[r2SCAN + one-dimensional multiphonon theory with HSE06 coupling] rutile SnO2 [P42/mnm], S on O's site, net spin 1 μB at charge +5 and 0 μB at charge +4 (remark: one charge is never the lowest (negative U); the same atoms are lower as another defect; it has rearranged away from the named sites; an unsure charge correction; one charge would lose its carrier to a band; from an extrapolated curve; such values missed their lab check badly, and real capture can be far faster): electron-capture cross section of the +5 charge state at 300 K, direct multiphonon process = 1.7e-14 cm²
[DD-PBE0 on HSE06 geometries] rocksalt magnesium oxide, defect pair of a sodium-for-magnesium substitution and a sodium-for-magnesium substitution, charge -1, spin 1/2, about C2v symmetry, nucleus: O with 4 Mg at 2.05 to 2.19 Å and 2 Na at 2.30 Å, with the most spin (remark: HSE06, which gave the structure, may spread the hole too far): ¹⁷O A_iso = -39.8 MHz, A_dip(¹⁷O) (A∥ = A_iso + 2A_dip) = -114 MHz, ¹⁷O CQ = -14.7 MHz, Voronoi spin population of the atom = 0.754 electrons
[r2SCAN+rVV10] a free-standing (101) film of 6 cation layers cut from tetragonal (P42/nmc) ZrO2, indexed on a 3.6 × 3.6 × 5.2 Å cell, bare, doped with 2 In for Zr and 1 O vacancy per 45 Å² cell, dopants in the middle layers (remark: not checked against measurements; the doped film is only metastable; includes a rearrangement of a face): incorporation energy per In dopant from C-type In2O3, with monoclinic ZrO2 as by-product = 0.716 eV per In, magnitude of the change in the vacuum-level step ΔE_vac due to doping = 0.32 eV
[r2SCAN on HSE06 geometries] monoclinic hafnia, defect pair of a fluorine-for-oxygen substitution and an yttrium-for-hafnium substitution, charge -1, spin 1/2, on the O site with 3 Hf at a mean 2.08 Å, about C1 symmetry, nucleus: O with 4 Hf at 2.12 to 2.29 Å, 2.12 Å from the atom with the most spin: ¹⁷O CQ = 0.32 MHz, Voronoi spin population of the atom = 0.085 electrons